Relaxed structures from a DFT study of an Al vacancy near the interface of Si3N4 on the polar faces of Al0.25Ga0.75N

They can include metastable forms and reference structures, such as a clean host or a free molecule. Learned potentials proposed many of the starting structures, and made any amorphous part.

A periodic cell (Al19Ga55H21N146Si50, charge +3, net moment 2 μB), relaxed in r2SCAN:
291
Lattice="11.4786 0 0 -0.4415 11.4701 0 -0.3003 -0.2072 23.7841" pbc="T T T"
H 7.235 10.29 0.047
N 10.185 1.221 0.472
N 0.037 6.652 0.536
N 9.168 4.429 0.681
N 6.98 2.006 0.824
N 3.824 2.741 0.837
N 0.744 3.545 0.835
N 6.079 5.061 0.779
N 2.122 8.921 0.84
N 10.548 9.7 0.805
N 4.295 11.103 0.786
N 8.287 7.401 0.94
N 5.231 8.076 0.948
N 1.627 0.443 0.95
N 3.108 5.831 0.973
N 7.446 10.433 1.028
Ga 8.745 2.522 1.228
Al 0.39 1.706 1.342
Ga 10.134 7.877 1.322
Al 9.237 10.986 1.296
Ga 6.524 0.297 1.407
Ga 3.348 0.923 1.407
Ga 5.674 3.227 1.393
Ga 2.566 4.124 1.448
Ga 10.947 4.898 1.391
Ga 7.831 5.594 1.441
Ga 1.782 7.07 1.368
Al 0.823 10.206 1.391
Al 4.761 6.307 1.475
Ga 3.882 9.358 1.508
Ga 6.968 8.646 1.588
N 8.787 2.54 3.247
N 9.213 10.957 3.224
N 0.345 1.778 3.263
N 10.958 4.865 3.307
N 10.093 7.859 3.292
N 0.839 10.102 3.296
N 6.514 0.235 3.405
N 3.469 0.994 3.389
N 5.651 3.366 3.362
N 2.565 4.085 3.404
N 7.816 5.57 3.372
N 4.815 6.398 3.431
N 1.725 7.13 3.354
N 6.914 8.634 3.515
N 3.87 9.378 3.465
Ga 1.653 0.455 3.877
Ga 10.089 1.261 3.92
Ga 6.998 2.064 3.893
Ga 0.794 3.539 3.948
Ga 9.201 4.311 3.935
Al 3.024 5.862 3.914
Ga 10.54 9.664 3.917
Ga 3.893 2.801 3.964
Al 6.08 5.102 3.98
Ga -0.033 6.627 3.986
Ga 8.331 7.356 3.968
Al 2.09 8.875 4.026
Ga 7.462 10.454 3.951
Ga 4.316 11.188 3.955
Al 5.164 8.156 4.069
N 1.984 8.795 5.843
N 1.689 0.457 5.867
N 10.097 1.238 5.883
N 7.004 2.005 5.88
N 3.902 2.788 5.916
N 0.775 3.542 5.914
N 9.248 4.31 5.895
N 6.101 5.081 5.872
N 2.996 5.856 5.857
N -0.048 6.529 5.945
N 8.341 7.359 5.913
N 10.508 9.665 5.873
N 7.426 10.467 5.914
N 5.135 8.222 6.077
Al 6.707 0.295 6.528
Ga 3.375 1.054 6.521
Ga 0.378 1.745 6.543
Ga 8.791 2.528 6.503
Ga 5.676 3.282 6.524
Ga 2.547 4.074 6.517
Al 10.978 4.794 6.511
Ga 7.882 5.559 6.501
Al 1.704 7.116 6.465
Ga 10.146 7.876 6.513
Ga 7.092 8.667 6.541
Ga 0.855 10.113 6.501
Ga 9.244 10.934 6.532
Ga 4.736 6.277 6.57
N 4.439 9.281 6.726
N 4.329 9.245 8.011
N 6.559 0.2 8.387
N 8.771 2.483 8.446
N 11.005 4.76 8.415
N 7.844 5.53 8.439
N 1.76 7.063 8.383
N 3.438 0.966 8.467
N 0.432 1.68 8.517
N 5.647 3.252 8.482
N 2.62 3.981 8.483
N 4.844 6.237 8.505
N 10.149 7.895 8.467
N 7.034 8.594 8.458
N 0.853 10.179 8.504
N 9.223 10.912 8.485
Ga 9.215 4.287 9.034
Ga -0.042 6.551 9.025
Ga 8.384 7.314 9.026
Al 5.365 7.949 9.019
Ga 4.341 11.139 8.968
Ga 10.104 1.226 9.114
Ga 7.004 1.993 9.089
Al 3.918 2.742 9.088
Ga 0.85 3.491 9.135
Al 6.142 4.977 9.067
Ga 3.033 5.772 9.119
Ga 7.461 10.388 9.091
Al 1.718 0.432 9.153
Ga 1.907 8.766 9.172
Ga 10.539 9.683 9.191
N -0.002 6.616 10.946
N 8.361 7.354 10.925
N 5.221 8.055 10.873
N 4.281 10.982 10.9
N 7.048 1.949 11.05
N 3.917 2.721 10.988
N 9.205 4.289 10.951
N 6.144 4.965 10.957
N 7.446 10.389 11.034
N 1.694 0.423 11.064
N 10.08 1.275 11.053
N 0.83 3.469 11.138
N 2.978 5.797 11.065
N 2.188 8.772 11.061
N 10.568 9.733 11.202
Ga 10.972 4.841 11.539
Ga 6.474 0.134 11.563
Al 8.799 2.558 11.582
Ga 5.683 3.193 11.629
Ga 7.878 5.596 11.594
Ga 4.8 6.235 11.558
Ga 10.112 7.878 11.61
Ga 7.005 8.574 11.555
Al 3.945 9.227 11.579
Ga 3.482 0.913 11.668
Al 0.362 1.679 11.654
Al 1.676 7.019 11.696
Ga 2.617 4 11.771
Ga 9.144 11.01 11.771
Ga 0.938 10.108 11.886
H 3.685 1.023 13.234
H 0.258 1.478 13.232
N 6.107 -0.005 13.393
N 8.938 2.934 13.384
N 6.975 8.272 13.435
N 10.782 5.194 13.455
N 8.064 5.761 13.505
N 4.995 6.099 13.457
N 9.992 7.809 13.495
N 4.056 8.679 13.525
N 1.402 7.12 13.555
N 5.59 3.118 13.743
N 2.993 4.21 13.694
N 9.046 -0.031 13.787
N 1.564 9.81 13.799
H 6.572 3.363 13.934
H -0.034 4.526 13.881
Si 9.137 4.554 13.946
H 4.258 9.616 13.916
Si 8.394 7.409 14.012
Si 5.488 7.618 14.044
Si -0.222 6.831 14.127
Si 4.61 4.643 14.237
H 0.454 2.662 14.303
Si 2.385 8.331 14.318
Si 5.668 1.324 14.445
H 9.345 10.949 14.351
Si 6.978 11.146 14.461
Si 8.863 1.7 14.556
N 0.539 3.408 15.005
N 7.289 1.351 15.132
Si 0.896 10.598 15.099
Si 2.13 3.949 15.165
N 1.543 0.805 15.359
N 10.675 10.656 15.521
N 9.184 4.313 15.612
N 4.672 0.508 15.743
N 5.686 7.656 15.749
N 8.46 7.859 15.711
N 10.108 1.836 15.759
N 3.317 2.798 15.765
N 6.585 10.171 15.777
N -0.389 6.796 15.87
Si 10.601 3.463 16.043
N 4.737 4.843 15.956
N 2.814 8.049 15.997
Si -0.093 0.809 16.133
Si 3.037 1.172 16.119
H 9.018 5.109 16.215
N 1.951 5.292 16.257
Si 7.035 8.587 16.304
Si 4.374 7.949 16.746
N 1.284 10.019 16.731
Si 9.799 7.591 16.756
Si 5.283 10.879 16.777
H 6.457 2.082 16.942
Si 4.585 3.375 16.871
Si 0.484 5.771 17.022
Si 3.45 5.425 17.06
Si -0.365 10.2 17.147
N 4.239 9.601 17.363
N 11.078 4.221 17.471
Si 2.507 9.178 17.456
N 5.716 2.373 17.586
H 6.81 6.051 17.697
N 2.609 1.364 17.772
N 10.293 8.926 17.789
N -0.125 0.325 17.856
N 9.397 6.441 17.948
N 6.851 0.13 18.028
N 3.495 4.011 18.041
N 4.065 6.723 17.953
N 7.075 8.776 18.012
H 1.937 0.679 18.1
N 0.598 6.766 18.447
H 8.738 2.151 18.516
Si 7.925 6.001 18.657
Si 7.372 10.369 18.74
Si 2.67 2.736 18.803
Si 10.06 3.898 18.916
Si 5.922 1.28 19.03
N 9.65 2.216 18.962
N 8.356 4.437 19.204
Si 10.561 6.527 19.238
N 2.11 8.865 19.184
Si 10.364 0.696 19.273
N 8.979 10.686 19.349
Si 10.107 9.31 19.496
Si 6.5 8.138 19.583
Si 4.274 6.301 19.688
N 4.984 -0.051 19.818
N 1.3 3.041 19.818
Si 1.602 7.285 19.795
N 10.931 4.99 19.936
N 3.825 2.314 19.969
N 5.417 4.915 20.008
N 2.564 5.872 20.116
N 7.494 6.872 20.109
N 4.889 7.942 20.131
N 6.404 2.49 20.24
N 9.889 7.789 20.177
N 6.641 9.767 20.181
N 2.141 0.341 20.346
Si 7.114 4.058 20.304
N -0.028 9.904 20.444
Si 1.714 10.084 20.426
Si 1.125 4.67 20.471
Si 4.898 3.384 20.622
Si 3.772 0.752 20.653
Si 4.781 9.749 20.667
Si 1.122 1.608 20.909
N 10.983 0.952 20.993
H -0.392 10.71 20.969
Si 8.688 7.389 21.335
N 0.703 7.384 21.409
H 0.168 8.253 21.371
N 3.132 9.902 21.529
Si 7.258 10.109 21.784
N 8.361 0.299 22.01
N 7.335 4.345 22.043
N 0.778 4.848 22.185
N 9.544 6.047 22.22
N 8.198 8.759 22.194
H 7.549 0.858 22.294
N 4.064 0.963 22.335
N 4.502 3.669 22.273
N 5.525 10.162 22.274
Si 9.799 1.276 22.364
N 1.661 2.312 22.394
N 10.099 3.055 22.376
H 5.455 6.171 22.395
Si -0.165 6.26 22.498
Si 8.95 4.427 22.688
Si 5.752 4.783 22.803
Si 4.042 10.845 22.81
Si 3.413 2.437 22.895
Si 0.362 3.369 22.893
H 1.916 8.694 23.603
H 10.183 9.461 23.565
H 7.915 7.378 23.714
H 4.967 7.932 23.71

A periodic cell (Al19Ga55H21N146Si50, charge -3), relaxed in r2SCAN:
291
Lattice="11.4786 0 0 -0.4415 11.4701 0 -0.3003 -0.2072 23.7841" pbc="T T T"
H 5.212 8.195 0.009
H 7.262 10.188 0.025
N 10.192 1.205 0.456
N 0.036 6.645 0.522
N 6.992 1.99 0.74
N 9.168 4.42 0.67
N 6.092 5.026 0.747
N 3.83 2.735 0.828
N 0.739 3.531 0.826
N 3.089 5.825 0.818
N 10.555 9.686 0.795
N 4.296 11.055 0.824
N 1.628 0.43 0.911
N 8.281 7.386 0.915
N 2.169 8.93 0.929
N 5.221 8.058 1.022
N 7.461 10.401 0.99
Ga 8.731 2.514 1.243
Al 0.398 1.689 1.347
Ga 10.116 7.866 1.336
Al 9.232 10.965 1.306
Ga 6.558 0.278 1.397
Ga 3.349 0.912 1.427
Ga 5.698 3.2 1.406
Ga 2.583 4.146 1.446
Ga 10.945 4.886 1.396
Ga 7.819 5.594 1.447
Ga 1.806 7.057 1.352
Al 0.828 10.204 1.4
Al 4.731 6.26 1.501
Ga 6.961 8.618 1.688
Ga 3.942 9.319 1.753
N 8.798 2.537 3.24
N 9.229 10.995 3.207
N 6.55 0.241 3.336
N 0.349 1.777 3.253
N 10.953 4.853 3.301
N 4.747 6.107 3.304
N 1.723 7.117 3.336
N 10.126 7.837 3.281
N 0.776 10.121 3.296
N 3.447 1.056 3.354
N 5.69 3.295 3.35
N 2.527 4.085 3.381
N 7.828 5.553 3.359
N 7.101 8.676 3.514
N 3.744 9.506 3.649
Ga 1.669 0.468 3.898
Ga 10.099 1.262 3.93
Ga 7.015 2.024 3.929
Ga 9.189 4.31 3.947
Al 6.063 5.082 3.948
Al 3.065 5.853 3.917
Al 2.012 8.877 3.945
Ga 10.485 9.662 3.91
Ga 3.895 2.838 3.961
Ga 0.793 3.532 3.954
Ga -0.03 6.613 3.977
Ga 8.317 7.362 3.985
Ga 7.455 10.437 3.965
Ga 4.345 11.311 3.975
Al 3.972 9.311 5.672
N 6.123 5.04 5.845
N 2.981 5.849 5.838
N 2.114 8.846 5.843
N 1.69 0.477 5.867
N 10.103 1.244 5.888
N 6.998 1.971 5.898
N 3.894 2.778 5.91
N 0.771 3.554 5.915
N 9.255 4.308 5.9
N -0.03 6.562 5.932
N 8.358 7.35 5.923
N 10.522 9.663 5.868
N 7.434 10.493 5.917
N 4.383 11.174 5.934
N 5.155 8.174 6.446
Ga 6.988 8.658 6.443
Al 6.552 0.219 6.512
Ga 3.456 0.975 6.52
Ga 0.387 1.752 6.549
Ga 8.765 2.512 6.509
Ga 5.674 3.275 6.52
Ga 2.568 4.073 6.515
Al 10.981 4.815 6.516
Ga 7.868 5.57 6.497
Ga 4.773 6.319 6.463
Al 1.727 7.105 6.47
Ga 10.116 7.88 6.528
Ga 0.834 10.158 6.51
Ga 9.207 10.931 6.539
N 6.557 0.238 8.41
N 10.99 4.801 8.418
N 7.83 5.563 8.441
N 1.717 7.091 8.357
N 7.037 8.66 8.427
N 3.401 1.051 8.481
N 0.418 1.718 8.527
N 8.765 2.517 8.456
N 5.638 3.281 8.489
N 2.6 4.024 8.482
N 4.812 6.243 8.457
N 10.127 7.92 8.478
N 0.812 10.231 8.481
N 9.216 10.942 8.496
Al 5.224 8.103 8.65
N 3.883 9.381 8.889
Ga 9.198 4.327 9.03
Ga -0.033 6.609 9.029
Ga 8.322 7.379 9.02
Ga 2.066 8.865 9.039
Ga 4.315 11.229 8.99
Al 1.722 0.471 9.15
Ga 10.093 1.251 9.106
Ga 6.989 2.007 9.086
Al 3.896 2.786 9.087
Ga 0.843 3.532 9.126
Al 6.103 5.039 9.052
Ga 3.037 5.834 9.087
Ga 7.431 10.411 9.075
Ga 10.55 9.709 9.18
N 5.284 8.034 10.814
N 6.143 4.999 10.947
N 8.367 7.385 10.935
Al 3.937 9.309 10.867
N 3.904 2.794 10.996
N 9.206 4.317 10.959
N 2.971 5.863 11.043
N -0.004 6.647 10.957
N 2.119 8.811 11.04
N 7.435 10.417 11.045
N 4.29 11.177 10.955
N 1.706 0.47 11.092
N 10.08 1.304 11.058
N 7.056 1.99 11.066
N 0.825 3.505 11.133
N 10.569 9.769 11.211
Ga 10.976 4.879 11.523
Ga 4.804 6.322 11.539
Ga 6.954 8.586 11.539
Ga 6.472 0.17 11.585
Al 0.366 1.716 11.645
Al 8.794 2.585 11.577
Ga 5.681 3.242 11.616
Ga 7.864 5.63 11.576
Ga 10.11 7.912 11.601
Ga 3.501 0.995 11.699
Al 1.69 7.1 11.684
Ga 9.132 11.023 11.735
Ga 2.613 4.088 11.771
Ga 0.977 10.119 11.87
H 0.246 1.524 13.227
H 3.797 1.167 13.3
N 6.093 -0.013 13.416
N 8.943 2.94 13.392
N 10.794 5.203 13.458
N 8.084 5.772 13.499
N 5.049 6.074 13.45
N 9.993 7.824 13.502
N 6.97 8.282 13.455
N 1.394 7.149 13.564
N 4.049 8.572 13.635
N 5.572 3.127 13.728
N 2.953 4.267 13.66
H 4.247 9.578 13.683
N 9.013 -0.006 13.809
N 1.591 9.824 13.83
H 6.544 3.374 13.948
H -0.01 4.541 13.868
Si 9.15 4.565 13.93
Si 8.387 7.422 13.997
Si 5.468 7.608 14.047
Si -0.211 6.848 14.114
Si 4.563 4.647 14.201
H 0.439 2.648 14.285
Si 2.426 8.333 14.31
H 9.312 10.964 14.349
Si 5.572 1.32 14.415
Si 6.944 11.168 14.481
Si 8.821 1.71 14.564
N 0.549 3.377 15.005
N 7.241 1.373 15.141
Si 2.171 3.89 15.116
Si 0.9 10.586 15.114
N 1.516 0.794 15.38
N 10.669 10.634 15.54
N 9.199 4.316 15.602
N 3.355 2.724 15.713
N 8.464 7.858 15.716
N 4.646 0.452 15.771
N 10.085 1.827 15.769
N 5.699 7.617 15.78
N 6.583 10.166 15.796
N 4.7 4.819 15.945
N -0.388 6.787 15.873
Si 10.611 3.448 16.02
N 2.78 8.013 16.049
Si -0.108 0.797 16.131
Si 3.016 1.161 16.143
H 9.053 5.116 16.202
N 1.945 5.235 16.256
Si 7.026 8.573 16.298
Si 9.801 7.582 16.748
Si 4.366 7.914 16.747
Si 4.528 3.33 16.834
N 1.285 10.024 16.768
Si 5.255 10.848 16.769
H 6.401 2.038 16.914
Si 0.496 5.748 17.002
Si 3.442 5.383 17.056
Si -0.366 10.195 17.16
N 4.239 9.563 17.389
N 11.065 4.201 17.464
Si 2.501 9.14 17.454
N 5.686 2.352 17.578
H 6.807 6.044 17.691
N 2.594 1.335 17.795
N 10.297 8.912 17.799
N -0.155 0.313 17.864
N 9.393 6.431 17.944
N 6.84 0.112 18.036
N 4.058 6.684 17.961
N 7.082 8.762 18.017
N 3.489 3.988 18.057
H 2.049 0.593 18.206
N 0.601 6.738 18.444
H 8.737 2.13 18.493
Si 7.921 5.99 18.649
Si 7.358 10.354 18.742
Si 2.668 2.717 18.797
Si 10.051 3.881 18.898
Si 5.902 1.266 19.01
N 9.631 2.2 18.974
N 8.344 4.422 19.187
Si 10.563 6.506 19.226
N 2.101 8.838 19.2
Si 10.353 0.681 19.279
N 8.967 10.668 19.362
Si 10.099 9.292 19.5
Si 6.493 8.124 19.581
Si 4.27 6.268 19.677
N 4.967 -0.071 19.822
N 1.288 3.017 19.816
Si 1.599 7.258 19.799
N 10.92 4.968 19.923
N 3.803 2.287 19.991
N 5.42 4.892 20.006
N 2.558 5.848 20.128
N 7.491 6.858 20.103
N 4.886 7.917 20.133
N 6.393 2.47 20.222
N 9.893 7.766 20.169
N 6.627 9.753 20.183
Si 7.104 4.039 20.292
N 2.134 0.309 20.376
Si 1.71 10.052 20.446
Si 1.113 4.644 20.467
N -0.039 9.885 20.454
Si 4.889 3.363 20.609
Si 3.767 0.727 20.678
Si 4.77 9.734 20.675
Si 1.118 1.591 20.913
N 10.977 0.932 20.995
H -0.397 10.703 20.966
Si 8.69 7.37 21.327
N 0.698 7.36 21.406
H 0.161 8.226 21.37
N 3.125 9.869 21.544
Si 7.248 10.1 21.785
N 8.353 0.29 22.011
N 7.343 4.321 22.021
N 0.758 4.825 22.17
N 9.542 6.027 22.202
N 8.208 8.756 22.158
N 4.506 3.642 22.256
N 5.514 10.143 22.27
H 7.563 0.818 22.405
N 4.059 0.924 22.356
Si 9.794 1.26 22.386
N 1.663 2.301 22.387
N 10.098 3.038 22.362
H 5.465 6.136 22.372
Si -0.167 6.242 22.509
Si 8.948 4.406 22.689
Si 5.757 4.753 22.8
Si 3.422 2.416 22.905
Si 0.361 3.351 22.896
Si 4.033 10.803 22.86
H 10.184 9.446 23.557
H 7.888 7.362 23.697
H 2.052 8.742 23.706

A periodic cell (Al19Ga55H21N146Si50, charge -3), relaxed in r2SCAN:
291
Lattice="11.4786 0 0 -0.4415 11.4701 0 -0.3003 -0.2072 23.7841" pbc="T T T"
N 10.194 1.204 0.458
N 0.04 6.635 0.523
N 9.169 4.414 0.67
N 6.984 1.982 0.752
N 3.83 2.719 0.824
N 0.746 3.527 0.826
N 6.091 5.028 0.756
N 2.127 8.907 0.816
N 10.557 9.687 0.795
N 4.299 11.081 0.768
N 1.633 0.427 0.89
N 3.103 5.808 0.87
N 8.304 7.376 0.902
N 5.237 8.05 0.889
N 7.465 10.433 0.979
Al 0.407 1.681 1.349
Ga 8.726 2.504 1.254
Ga 10.14 7.868 1.34
Al 9.245 10.97 1.31
Ga 6.529 0.284 1.44
Ga 3.35 0.893 1.448
Ga 5.688 3.188 1.407
Ga 10.949 4.878 1.402
Al 4.751 6.277 1.44
Ga 1.802 7.055 1.364
Al 0.84 10.2 1.393
Ga 2.585 4.116 1.45
Ga 7.831 5.584 1.452
Ga 6.98 8.641 1.531
Ga 3.897 9.337 1.525
N 8.784 2.527 3.241
N 9.225 10.953 3.212
N 0.352 1.767 3.252
N 5.659 3.324 3.347
N 10.958 4.856 3.301
N 4.81 6.323 3.336
N 1.737 7.108 3.325
N 10.106 7.853 3.282
N 0.853 10.099 3.279
N 6.519 0.213 3.357
N 3.481 0.96 3.367
N 2.57 4.069 3.383
N 7.818 5.56 3.362
N 6.952 8.629 3.417
N 3.89 9.325 3.424
Ga 1.683 0.449 3.921
Ga 10.094 1.25 3.938
Ga 6.985 2.009 3.949
Al 3.039 5.845 3.929
Ga 10.557 9.665 3.933
Ga 3.894 2.754 3.993
Ga 0.803 3.529 3.963
Ga 9.195 4.301 3.956
Al 6.074 5.071 3.983
Ga -0.02 6.627 3.999
Ga 8.324 7.366 3.99
Al 2.127 8.866 4.035
Ga 7.443 10.442 3.966
Al 5.209 8.088 4.06
Ga 4.328 11.126 4.13
N 2.989 5.86 5.835
N 5.354 7.983 5.844
N 1.905 8.798 5.821
N 1.675 0.49 5.875
N 10.096 1.249 5.888
N 7.03 1.991 5.9
N 3.869 2.812 5.922
N 0.767 3.555 5.915
N 9.251 4.314 5.898
N 6.115 5.006 5.856
N -0.048 6.527 5.935
N 8.383 7.367 5.912
N 10.489 9.689 5.87
N 7.418 10.474 5.905
N 4.413 11.368 5.97
Al 6.539 0.237 6.505
Ga 3.456 0.981 6.525
Ga 0.386 1.747 6.549
Ga 8.77 2.525 6.509
Ga 5.665 3.248 6.518
Ga 2.563 4.093 6.516
Al 10.973 4.808 6.518
Ga 7.861 5.584 6.481
Ga 4.78 6.353 6.491
Al 1.715 7.13 6.462
Ga 10.144 7.891 6.51
Ga 6.953 8.649 6.477
Ga 0.845 10.147 6.502
Ga 9.188 10.932 6.53
N 6.572 0.243 8.418
N 10.987 4.801 8.422
N 7.83 5.57 8.431
N 1.715 7.083 8.362
N 6.975 8.64 8.434
N 3.396 1.052 8.505
N 0.414 1.722 8.533
N 8.765 2.523 8.459
N 5.633 3.287 8.492
N 2.604 4.035 8.488
N 4.827 6.3 8.464
N 10.121 7.928 8.47
N 0.82 10.237 8.496
N 9.207 10.937 8.493
N 3.926 9.34 8.931
Ga 4.317 11.199 8.925
Ga 9.197 4.33 9.025
Al 6.106 5.041 9.037
Ga -0.035 6.615 9.021
Ga 8.326 7.381 9.005
Al 5.259 8.069 8.967
Ga 2.093 8.867 8.996
Ga 10.088 1.251 9.102
Ga 6.987 2.01 9.085
Al 3.893 2.783 9.087
Ga 0.843 3.536 9.124
Ga 3.029 5.844 9.083
Ga 7.423 10.414 9.067
Al 1.722 0.474 9.154
Ga 10.559 9.715 9.17
N 6.138 5.013 10.937
N 8.361 7.397 10.927
N 5.281 8.044 10.902
Al 3.911 9.336 10.913
N 4.286 11.189 10.939
N 3.903 2.808 11.004
N 9.2 4.325 10.956
N 2.973 5.872 11.045
N -0.01 6.653 10.954
N 2.109 8.821 11.039
N 7.434 10.416 11.04
N 1.707 0.483 11.114
N 10.077 1.31 11.056
N 7.054 1.996 11.067
N 0.821 3.514 11.135
N 10.563 9.777 11.212
Ga 10.971 4.886 11.517
Ga 6.469 0.173 11.569
Al 0.359 1.726 11.649
Al 8.791 2.591 11.573
Ga 5.685 3.252 11.616
Ga 7.863 5.639 11.569
Ga 4.795 6.303 11.571
Ga 10.11 7.92 11.595
Ga 6.979 8.602 11.576
Ga 3.511 1.006 11.667
Al 1.683 7.111 11.676
Ga 9.131 11.031 11.731
Ga 2.605 4.095 11.77
Ga 0.968 10.124 11.863
H 0.227 1.541 13.231
H 3.919 1.2 13.32
N 6.087 -0.047 13.398
N 8.94 2.945 13.389
N 10.793 5.205 13.455
N 8.083 5.776 13.494
N 5.046 6.076 13.465
N 9.994 7.826 13.499
N 6.974 8.282 13.473
N 1.395 7.152 13.561
N 4.05 8.579 13.639
N 5.572 3.142 13.713
N 2.95 4.267 13.659
H 4.254 9.585 13.698
N 9.004 -0.002 13.804
N 1.592 9.829 13.83
H -0.011 4.542 13.862
Si 9.148 4.567 13.925
H 6.541 3.373 13.952
Si 8.393 7.42 14.001
Si -0.209 6.85 14.109
Si 5.467 7.611 14.054
Si 4.564 4.64 14.2
H 0.43 2.652 14.28
Si 2.424 8.338 14.308
H 9.303 10.969 14.342
Si 5.508 1.298 14.359
Si 6.932 11.176 14.474
Si 8.8 1.713 14.557
N 0.543 3.377 15.005
N 7.21 1.375 15.111
Si 2.167 3.888 15.113
Si 0.896 10.59 15.111
N 1.507 0.798 15.374
N 10.665 10.634 15.538
N 9.195 4.322 15.598
N 3.353 2.721 15.708
N 8.468 7.857 15.717
N 4.628 0.436 15.762
N 10.069 1.828 15.767
N 5.699 7.616 15.784
N 6.579 10.167 15.789
N 4.701 4.816 15.943
N -0.386 6.788 15.871
Si 10.603 3.448 16.017
N 2.779 8.016 16.048
Si -0.12 0.8 16.122
Si 3.008 1.158 16.139
H 9.053 5.124 16.196
N 1.944 5.234 16.253
Si 7.027 8.576 16.29
Si 9.805 7.583 16.746
Si 4.366 7.915 16.748
Si 4.527 3.327 16.826
N 1.285 10.032 16.767
Si 5.25 10.848 16.758
H 6.386 2.024 16.882
Si 3.443 5.382 17.049
Si 0.496 5.746 16.998
Si -0.366 10.198 17.156
Si 2.501 9.144 17.448
N 4.24 9.562 17.392
N 11.061 4.2 17.461
N 5.687 2.345 17.563
H 6.808 6.042 17.684
N 2.584 1.34 17.791
N 10.303 8.913 17.798
N -0.16 0.316 17.86
N 9.395 6.432 17.942
N 6.85 0.112 18.023
N 4.058 6.682 17.958
N 7.089 8.761 18.009
N 3.49 3.99 18.051
H 2.033 0.601 18.199
N 0.602 6.734 18.443
H 8.744 2.129 18.483
Si 7.923 5.989 18.642
Si 7.365 10.353 18.728
Si 2.661 2.724 18.787
Si 10.052 3.88 18.898
Si 5.915 1.269 18.992
N 9.629 2.2 18.979
N 8.345 4.422 19.186
Si 10.564 6.505 19.223
N 2.099 8.838 19.194
Si 10.353 0.681 19.278
N 8.971 10.666 19.362
Si 10.105 9.292 19.497
Si 6.497 8.123 19.568
Si 4.271 6.269 19.671
N 4.97 -0.061 19.8
N 1.281 3.021 19.81
Si 1.6 7.258 19.795
N 10.918 4.968 19.925
N 3.792 2.303 19.983
N 5.421 4.896 20.008
N 2.559 5.849 20.129
N 7.493 6.856 20.096
N 4.89 7.918 20.125
N 6.389 2.473 20.213
N 9.897 7.765 20.168
N 6.631 9.753 20.167
Si 7.103 4.04 20.288
N 2.134 0.313 20.363
Si 1.714 10.057 20.434
Si 1.113 4.645 20.465
N -0.034 9.885 20.454
Si 3.767 0.74 20.648
Si 4.886 3.366 20.604
Si 4.776 9.74 20.653
Si 1.119 1.593 20.906
N 10.98 0.932 20.994
H -0.393 10.702 20.966
Si 8.691 7.367 21.318
N 0.7 7.361 21.408
H 0.163 8.227 21.37
N 3.134 9.878 21.523
Si 7.255 10.096 21.767
N 8.36 0.285 22.007
N 7.345 4.314 22.022
N 0.762 4.826 22.171
N 9.54 6.025 22.202
N 8.203 8.748 22.154
N 5.524 10.152 22.249
N 4.068 0.941 22.322
N 4.507 3.644 22.257
H 7.566 0.814 22.391
Si 9.8 1.256 22.386
N 1.665 2.303 22.38
N 10.102 3.036 22.365
H 5.476 6.13 22.375
Si -0.168 6.241 22.507
Si 8.952 4.402 22.689
Si 5.762 4.744 22.799
Si 4.045 10.829 22.818
Si 3.421 2.412 22.898
Si 0.365 3.35 22.895
H 1.922 8.682 23.582
H 10.195 9.45 23.556
H 7.949 7.317 23.676
H 4.952 7.908 23.653
H 6.951 10.137 23.782
